At the r²SCAN level, monoclinic TlV3O8 (No. 11) shows a K/G of 2.12, a longitudinal sound velocity v_L of 3.25 km s⁻¹, a transverse sound velocity of 1.75 km s⁻¹, a Debye sound velocity v_D of 1.95 km s⁻¹, a Θ_D of 243 K and a lower limit of lattice thermal conductivity of 0.66 W/m-K. According to r2SCAN+rVV10, tetragonal Al2BiAs (No. 122) has a K/G of 1.76, a longitudinal sound velocity v_L of 4.50 km s⁻¹, a transverse sound velocity of 2.56 km s⁻¹, a Debye sound velocity v_D of 2.85 km s⁻¹, a Θ_D of 283 K and a lower limit of lattice thermal conductivity of 0.60 W/m-K. According to r2SCAN+rVV10, trigonal LiTl2RhCl6 (No. 164) has a K/G of 2.92, a longitudinal sound velocity v_L of 2.45 km s⁻¹, a transverse sound velocity of 1.19 km s⁻¹, a Debye sound velocity v_D of 1.34 km s⁻¹, a Θ_D of 138 K and a lower limit of lattice thermal conductivity of 0.33 W/m-K. According to r²SCAN, Ag8Zn2Al (C2/m) (remark: metallic, and in good metals electrons carry most of the heat) has a K/G of 3.65, a longitudinal sound velocity v_L of 3.93 km s⁻¹, a transverse sound velocity of 1.76 km s⁻¹, a Debye sound velocity v_D of 1.99 km s⁻¹, a Θ_D of 233 K and a lower limit of lattice thermal conductivity of 0.64 W/m-K. According to r2SCAN+U, cubic Ca3FeAlSi3O12 (No. 206) has a K/G of 1.67, a longitudinal sound velocity v_L of 8.87 km s⁻¹, a transverse sound velocity of 5.12 km s⁻¹, a Debye sound velocity v_D of 5.68 km s⁻¹, a Θ_D of 768 K and a lower limit of lattice thermal conductivity of 2.2 W/m-K. At the r²SCAN level, tetragonal MnAgZn6 (No. 123) (remark: metallic, and in good metals electrons carry most of the heat) shows a K/G of 2.94, a longitudinal sound velocity v_L of 4.22 km s⁻¹, a transverse sound velocity of 2.04 km s⁻¹, a Debye sound velocity v_D of 2.30 km s⁻¹, a Θ_D of 281 K and a lower limit of lattice thermal conductivity of 0.78 W/m-K. At the r²SCAN level, monoclinic La3Ni2Ga3 (No. 12) (remark: metallic, and in good metals electrons carry most of the heat) shows a K/G of 2.25, a longitudinal sound velocity v_L of 3.86 km s⁻¹, a transverse sound velocity of 2.04 km s⁻¹, a Debye sound velocity v_D of 2.28 km s⁻¹, a Θ_D of 241 K and a lower limit of lattice thermal conductivity of 0.56 W/m-K. At the r²SCAN level, SrPtGaAl2 (I4mm) (remark: metallic, and in good metals electrons carry most of the heat) shows a K/G of 1.84, a longitudinal sound velocity v_L of 4.62 km s⁻¹, a transverse sound velocity of 2.59 km s⁻¹, a Debye sound velocity v_D of 2.89 km s⁻¹, a Θ_D of 315 K and a lower limit of lattice thermal conductivity of 0.73 W/m-K. At the r²SCAN level, orthorhombic ordered SrIn0.75Ga0.25 (No. 25) (remark: metallic, and in good metals electrons carry most of the heat) shows a K/G of 1.51, a longitudinal sound velocity v_L of 3.45 km s⁻¹, a transverse sound velocity of 2.04 km s⁻¹, a Debye sound velocity v_D of 2.26 km s⁻¹, a Θ_D of 207 K and a lower limit of lattice thermal conductivity of 0.40 W/m-K. According to r²SCAN, tetragonal SrMnAgP (No. 129) (remark: metallic, and in good metals electrons carry most of the heat) has a K/G of 2.09, a longitudinal sound velocity v_L of 3.94 km s⁻¹, a transverse sound velocity of 2.13 km s⁻¹, a Debye sound velocity v_D of 2.37 km s⁻¹, a Θ_D of 252 K and a lower limit of lattice thermal conductivity of 0.58 W/m-K. According to r2SCAN+rVV10, tetragonal Sn4SbSe3 (No. 139) (remark: metallic, and in good metals electrons carry most of the heat) has a K/G of 2.27, a longitudinal sound velocity v_L of 3.72 km s⁻¹, a transverse sound velocity of 1.96 km s⁻¹, a Debye sound velocity v_D of 2.19 km s⁻¹, a Θ_D of 217 K and a lower limit of lattice thermal conductivity of 0.47 W/m-K. According to r2SCAN+rVV10, monoclinic C4H6N6O3 (No. 15) has a K/G of 1.78, a longitudinal sound velocity v_L of 4.13 km s⁻¹, a transverse sound velocity of 2.34 km s⁻¹, a Debye sound velocity v_D of 2.61 km s⁻¹, a Θ_D of 370 K and a lower limit of lattice thermal conductivity of 1.1 W/m-K. At the r²SCAN level, tetragonal La2Co4InGe3 (No. 115) (remark: metallic, and in good metals electrons carry most of the heat) shows a K/G of 1.69, a longitudinal sound velocity v_L of 4.52 km s⁻¹, a transverse sound velocity of 2.60 km s⁻¹, a Debye sound velocity v_D of 2.88 km s⁻¹, a Θ_D of 325 K and a lower limit of lattice thermal conductivity of 0.78 W/m-K. At the r²SCAN level, hexagonal SrIr3Zn2 (No. 191) (remark: metallic, and in good metals electrons carry most of the heat) shows a K/G of 4.09, a longitudinal sound velocity v_L of 4.10 km s⁻¹, a transverse sound velocity of 1.76 km s⁻¹, a Debye sound velocity v_D of 1.99 km s⁻¹, a Θ_D of 228 K and a lower limit of lattice thermal conductivity of 0.63 W/m-K. According to r²SCAN, Sr2GeAsN (P21/m) has a K/G of 1.88, a longitudinal sound velocity v_L of 4.29 km s⁻¹, a transverse sound velocity of 2.39 km s⁻¹, a Debye sound velocity v_D of 2.67 km s⁻¹, a Θ_D of 277 K and a lower limit of lattice thermal conductivity of 0.61 W/m-K. At the r2SCAN+rVV10 level, orthorhombic Ba2LaInSe5 (No. 36) shows a K/G of 1.86, a longitudinal sound velocity v_L of 3.45 km s⁻¹, a transverse sound velocity of 1.93 km s⁻¹, a Debye sound velocity v_D of 2.15 km s⁻¹, a Θ_D of 204 K and a lower limit of lattice thermal conductivity of 0.41 W/m-K.